HSE06 gives YTiSe (P4/nmm) an elastic stiffness constant C13 of 40.58 GPa, an elastic stiffness constant C33 of 122.7 GPa, an elastic stiffness constant C44 of 47.13 GPa, a largest atomic spin magnetic moment of 0.798 μ_B and a Poisson's ratio (Voigt–Reuss–Hill average) of 0.234.
GAM predicts that IrNaSe2 (P-3m1) has an elastic stiffness constant C13 of 27.90 GPa, an elastic stiffness constant C33 of 63.16 GPa, an elastic stiffness constant C44 of 18.96 GPa, a Poisson's ratio (Voigt–Reuss–Hill average) of 0.267, a longitudinal sound velocity v_l (polycrystalline) of 3.571 km s⁻¹ and a transverse acoustic velocity v_T in polycrystalline form of 2.013 km s⁻¹.
PBEsol gives BiNbLi2O6 (R-3) an elastic stiffness constant C13 of 92.86 GPa, an elastic stiffness constant C33 of 207.2 GPa, an elastic stiffness constant C44 of 90.54 GPa, a Poisson's ratio (Voigt–Reuss–Hill average) of 0.247, a longitudinal sound velocity v_l (polycrystalline) of 6.149 km s⁻¹ and a transverse acoustic velocity v_T in polycrystalline form of 3.564 km s⁻¹.
HISS gives BaSe2S (P-421m) an elastic stiffness constant C13 of 19.17 GPa, an elastic stiffness constant C33 of 55.93 GPa, an elastic stiffness constant C44 of 20.10 GPa, a Poisson's ratio (Voigt–Reuss–Hill average) of 0.259, a longitudinal sound velocity v_l (polycrystalline) of 3.498 km s⁻¹ and a transverse acoustic velocity v_T in polycrystalline form of 1.995 km s⁻¹.
LDA gives BeNaP (P-6m2) an elastic stiffness constant C13 of 6.67 GPa, an elastic stiffness constant C33 of 80.97 GPa, an elastic stiffness constant C44 of 14.30 GPa, a Poisson's ratio (Voigt–Reuss–Hill average) of 0.236, a longitudinal sound velocity v_l (polycrystalline) of 7.108 km s⁻¹ and a transverse acoustic velocity v_T in polycrystalline form of 4.178 km s⁻¹.
PBEsol gives SnCdSe (P3m1) an elastic stiffness constant C13 of 43.77 GPa, an elastic stiffness constant C33 of 77.62 GPa, an elastic stiffness constant C44 of 29.40 GPa, a Poisson's ratio (Voigt–Reuss–Hill average) of 0.326, a longitudinal sound velocity v_l (polycrystalline) of 3.275 km s⁻¹ and a transverse acoustic velocity v_T in polycrystalline form of 1.665 km s⁻¹.
HSE06 predicts that BaMnP (P4/nmm) (remark: doubtful: it relaxed to a cell whose proportions differ from the given one's by over 8%) has an elastic stiffness constant C13 of 9.72 GPa, an elastic stiffness constant C33 of 28.29 GPa, an elastic stiffness constant C44 of 6.69 GPa, a largest atomic spin magnetic moment of 4.315 μ_B and a Poisson's ratio (Voigt–Reuss–Hill average) of 0.241.
PBEsol predicts that AlScBiLaO6 (R3) has an elastic stiffness constant C13 of 90.28 GPa, an elastic stiffness constant C33 of 250.2 GPa, an elastic stiffness constant C44 of 74.50 GPa, a Poisson's ratio (Voigt–Reuss–Hill average) of 0.280, a longitudinal sound velocity v_l (polycrystalline) of 6.109 km s⁻¹ and a transverse acoustic velocity v_T in polycrystalline form of 3.377 km s⁻¹.
PBEsol gives Zn3CdBe2Se6 (P3m1) an elastic stiffness constant C13 of 38.51 GPa, an elastic stiffness constant C33 of 141.5 GPa, an elastic stiffness constant C44 of 24.55 GPa, a Poisson's ratio (Voigt–Reuss–Hill average) of 0.305, a longitudinal sound velocity v_l (polycrystalline) of 4.465 km s⁻¹ and a transverse acoustic velocity v_T in polycrystalline form of 2.365 km s⁻¹.
AM05 gives Al2Se5 (I4/m) an elastic stiffness constant C13 of 11.31 GPa, an elastic stiffness constant C33 of 91.26 GPa, an elastic stiffness constant C44 of 18.34 GPa, a Poisson's ratio (Voigt–Reuss–Hill average) of 0.111, a longitudinal sound velocity v_l (polycrystalline) of 3.351 km s⁻¹ and a transverse acoustic velocity v_T in polycrystalline form of 2.216 km s⁻¹.
optB88-vdW predicts that Ba2GeI6 (R-3m) has an elastic stiffness constant C13 of 14.43 GPa, an elastic stiffness constant C33 of 24.58 GPa, an elastic stiffness constant C44 of 9.80 GPa and a Poisson's ratio (Voigt–Reuss–Hill average) of 0.332.
HSE06 predicts that ZnIn2Zr (I4/mmm) has an elastic stiffness constant C13 of 49.34 GPa, an elastic stiffness constant C33 of 158.6 GPa, an elastic stiffness constant C44 of 57.30 GPa, a Poisson's ratio (Voigt–Reuss–Hill average) of 0.236, a longitudinal sound velocity v_l (polycrystalline) of 4.588 km s⁻¹ and a transverse acoustic velocity v_T in polycrystalline form of 2.697 km s⁻¹.
PBEsol gives SnAl2MgO6 (R3) an elastic stiffness constant C13 of 97.75 GPa, an elastic stiffness constant C33 of 315.7 GPa, an elastic stiffness constant C44 of 102.3 GPa, a Poisson's ratio (Voigt–Reuss–Hill average) of 0.259, a longitudinal sound velocity v_l (polycrystalline) of 8.249 km s⁻¹ and a transverse acoustic velocity v_T in polycrystalline form of 4.707 km s⁻¹.
PBEsol predicts that HfNbVN3 (P312) has an elastic stiffness constant C13 of 180.9 GPa, an elastic stiffness constant C33 of 684.7 GPa, an elastic stiffness constant C44 of 197.4 GPa, a largest atomic spin magnetic moment of 0.549 μ_B, a Poisson's ratio (Voigt–Reuss–Hill average) of 0.256 and a longitudinal sound velocity v_l (polycrystalline) of 7.322 km s⁻¹.
PBEsol predicts that FeIr2Mg3 (P4/mmm) (remark: not the ground state) has an elastic stiffness constant C13 of 93.30 GPa, an elastic stiffness constant C33 of 203.2 GPa, an elastic stiffness constant C44 of 81.38 GPa, a largest atomic spin magnetic moment of 2.673 μ_B and a Poisson's ratio (Voigt–Reuss–Hill average) of 0.298.
PBEsol predicts that Y2OSeF2 (R-3m) has an elastic stiffness constant C13 of 63.81 GPa, an elastic stiffness constant C33 of 195.2 GPa, an elastic stiffness constant C44 of 59.68 GPa, a Poisson's ratio (Voigt–Reuss–Hill average) of 0.289, a longitudinal sound velocity v_l (polycrystalline) of 5.843 km s⁻¹ and a transverse acoustic velocity v_T in polycrystalline form of 3.185 km s⁻¹.
PBEsol predicts that ordered Mg0.8Cd0.2S (I-4m2) has an elastic stiffness constant C13 of 52.56 GPa, an elastic stiffness constant C33 of 69.70 GPa, an elastic stiffness constant C44 of 27.32 GPa, a Poisson's ratio (Voigt–Reuss–Hill average) of 0.362, a longitudinal sound velocity v_l (polycrystalline) of 5.567 km s⁻¹ and a transverse acoustic velocity v_T in polycrystalline form of 2.590 km s⁻¹.
LDA gives CaZnAsCl (R-3m) an elastic stiffness constant C13 of 31.55 GPa, an elastic stiffness constant C33 of 45.21 GPa, an elastic stiffness constant C44 of 22.54 GPa and a Poisson's ratio (Voigt–Reuss–Hill average) of 0.272.
r2SCAN gives palladium monosilicide (P4/nmm) an elastic stiffness constant C13 of 121.0 GPa, an elastic stiffness constant C33 of 345.0 GPa, an elastic stiffness constant C44 of 83.82 GPa and a Poisson's ratio (Voigt–Reuss–Hill average) of 0.336.
PBEsol predicts that Zn2ScSi (P4/mmm) has an elastic stiffness constant C13 of 51.05 GPa, an elastic stiffness constant C33 of 168.7 GPa, an elastic stiffness constant C44 of 73.38 GPa, an unscreened plasma energy averaged over polarisation directions of 5.809 eV, an ab-plane unscreened plasma frequency of 6.181 eV and a Drude plasma energy ħω_p along the c axis of 4.983 eV.
PBEsol predicts that CdIn2PbCl6 (R3) has an elastic stiffness constant C13 of 20.23 GPa, an elastic stiffness constant C33 of 22.47 GPa, an elastic stiffness constant C44 of 8.28 GPa, a Poisson's ratio (Voigt–Reuss–Hill average) of 0.391, a longitudinal sound velocity v_l (polycrystalline) of 2.750 km s⁻¹ and a transverse acoustic velocity v_T in polycrystalline form of 1.165 km s⁻¹.
PBEsol gives AlCuAu2 (P4/mmm) an elastic stiffness constant C13 of 154.1 GPa, an elastic stiffness constant C33 of 165.0 GPa, an elastic stiffness constant C44 of 71.10 GPa, an unscreened plasma energy averaged over polarisation directions of 8.075 eV, an ab-plane unscreened plasma frequency of 8.259 eV and a Drude plasma energy ħω_p along the c axis of 7.693 eV.
PBEsol gives Hf2NbBi (P4/mmm) an elastic stiffness constant C13 of 81.24 GPa, an elastic stiffness constant C33 of 201.7 GPa, an elastic stiffness constant C44 of 67.26 GPa, a Poisson's ratio (Voigt–Reuss–Hill average) of 0.281, a longitudinal sound velocity v_l (polycrystalline) of 4.022 km s⁻¹ and a transverse acoustic velocity v_T in polycrystalline form of 2.218 km s⁻¹.
vdW-DF2 gives CdGeSe2 (P4/mmm) an elastic stiffness constant C13 of 23.53 GPa, an elastic stiffness constant C33 of 97.24 GPa, an elastic stiffness constant C44 of 21.54 GPa, a Poisson's ratio (Voigt–Reuss–Hill average) of 0.266, a longitudinal sound velocity v_l (polycrystalline) of 3.970 km s⁻¹ and a transverse acoustic velocity v_T in polycrystalline form of 2.241 km s⁻¹.
PBEsol gives CdInPSe (R3m) an elastic stiffness constant C13 of 37.86 GPa, an elastic stiffness constant C33 of 105.0 GPa, an elastic stiffness constant C44 of 19.63 GPa, a Poisson's ratio (Voigt–Reuss–Hill average) of 0.326, a longitudinal sound velocity v_l (polycrystalline) of 4.138 km s⁻¹ and a transverse acoustic velocity v_T in polycrystalline form of 2.103 km s⁻¹.
PBEsol predicts that Ga2LiNaS4 (I-4) has an elastic stiffness constant C13 of 36.87 GPa, an elastic stiffness constant C33 of 39.79 GPa, an elastic stiffness constant C44 of 25.80 GPa, a Poisson's ratio (Voigt–Reuss–Hill average) of 0.337, a longitudinal sound velocity v_l (polycrystalline) of 4.604 km s⁻¹ and a transverse acoustic velocity v_T in polycrystalline form of 2.281 km s⁻¹.
PBEsol predicts that Y2PTe (R-3m) has an elastic stiffness constant C13 of 55.57 GPa, an elastic stiffness constant C33 of 127.0 GPa, an elastic stiffness constant C44 of 65.89 GPa, an unscreened plasma energy averaged over polarisation directions of 3.995 eV, an ab-plane unscreened plasma frequency of 4.508 eV and a Drude plasma energy ħω_p along the c axis of 2.691 eV.
vdW-DF2 gives Sn2CaN2 (R-3m) an elastic stiffness constant C13 of 9.18 GPa, an elastic stiffness constant C33 of 23.54 GPa, an elastic stiffness constant C44 of 1.52 GPa and a Poisson's ratio (Voigt–Reuss–Hill average) of 0.317.
r2SCAN gives AlTa (P-6m2) an elastic stiffness constant C13 of 77.88 GPa, an elastic stiffness constant C33 of 335.3 GPa, an elastic stiffness constant C44 of 107.7 GPa, a Poisson's ratio (Voigt–Reuss–Hill average) of 0.246, a longitudinal sound velocity v_l (polycrystalline) of 5.441 km s⁻¹ and a transverse acoustic velocity v_T in polycrystalline form of 3.158 km s⁻¹.
PBEsol predicts that CrRb2Br4 (I4/mmm) has an elastic stiffness constant C13 of 10.34 GPa, an elastic stiffness constant C33 of 36.48 GPa, an elastic stiffness constant C44 of 4.18 GPa, a largest atomic spin magnetic moment of 3.635 μ_B, a Poisson's ratio (Voigt–Reuss–Hill average) of 0.322 and a longitudinal sound velocity v_l (polycrystalline) of 2.771 km s⁻¹.
PBEsol gives Al4InP3Sb2 (R3m) an elastic stiffness constant C13 of 36.43 GPa, an elastic stiffness constant C33 of 130.9 GPa, an elastic stiffness constant C44 of 29.24 GPa, a Poisson's ratio (Voigt–Reuss–Hill average) of 0.279, an empirical-model Hv of 5.166 GPa and a longitudinal sound velocity v_l (polycrystalline) of 5.451 km s⁻¹.
PBEsol gives VNbN2 (P3m1) an elastic stiffness constant C13 of 208.8 GPa, an elastic stiffness constant C33 of 498.0 GPa, an elastic stiffness constant C44 of 31.59 GPa, an unscreened plasma energy averaged over polarisation directions of 3.242 eV, an ab-plane unscreened plasma frequency of 3.260 eV and a Drude plasma energy ħω_p along the c axis of 3.204 eV.